DFT results

CaLaPt2Ga2 in P-3m1 by DFT-r2SCAN -> nearest-neighbour Pt–Ga distance 2.55 Å, nearest-neighbour Ca–Ga distance 3.12 Å, nearest-neighbour La–Pt distance 3.23 Å
Y4ScSe5 in I4/mmm by DFT-r2SCAN -> nearest-neighbour Sc–Se distance 2.74 Å, nearest-neighbour Y–Se distance 2.86 Å
Ca2Al in I4/mmm by DFT-r2SCAN -> nearest-neighbour Ca–Al distance 3.22 Å
Zr2Ni3In5 in Cmc21 by DFT-r2SCAN -> nearest-neighbour Ni–In distance 2.53 Å, nearest-neighbour Zr–Ni distance 2.69 Å